Simulation summary

VTaNbIr (F-43m), on the lattice of TiTaNbIr
functional: r2SCAN+SOC
remark: doubtful
mean Fermi velocity: 2.018 10⁵ m/s

CsGaInO$_4$Rb (I$\bar{4}$), at 6 GPa
functional: DFT-r2SCAN
remark: without LO-TO splitting
highest zone-center phonon frequency: 768 cm-1

GaInSb$_2$ (R3m)
functional: DFT-PBEsol
lowest optical phonon at the zone centre (negative if imaginary): 28.52 cm⁻¹

NiAs-type niobium(II) sulfide, started as NiAs type
functional: DFT-HSE06
density of states within about 0.2 eV of the Fermi level: 0.546 states/eV per atom
mean Fermi velocity: 6.617 10⁵ m/s